DFT results

[PBE0-D3(BJ)//ωB97X-D3(BJ) (ωB97X-V for some structures)] gas-phase ligand-exchange reaction MoOCl4 + Zn(C2H5)2 → MoO(C2H5)Cl3 + Zn(C2H5)Cl (remark: not checked against measurements): 298 K activation enthalpy for the singlet channel measured from the separated-reactant asymptote = -24.9 kJ mol⁻¹
[CCSD(T)//PBE0-D3(BJ)] the gas-phase reaction SeBr2 + NH3 → SeBr(NH2) + HBr (remark: not checked against measurements; the barrier from the reactants' complex may be much higher): ΔH‡ (298 K), one step, relative to separated reactants = 29.5 kJ mol⁻¹
[PBE0-D3(BJ)] gas-phase reaction ZrCp2Cl2 + NH3 → ZrCpCl2(NH2) + CpH (remark: not checked against measurements; the barrier from the reactants' complex may be much higher): ΔH‡ (298 K), one step, relative to separated reactants = 129.3 kJ mol⁻¹, entropy of activation at 298 K and 1 bar (elementary step, from separated reactants) = -145 J/(mol K)
[PBE0-D3(BJ)] gas-phase reaction As(OtBu)3 + NH3 → As(NH2)(OtBu)2 + tBuOH (remark: not checked against measurements; the barrier from the reactants' complex may be much higher): ΔH‡ (298 K), one step, relative to separated reactants = 139.9 kJ mol⁻¹, entropy of activation at 298 K and 1 bar (elementary step, from separated reactants) = -163 J/(mol K)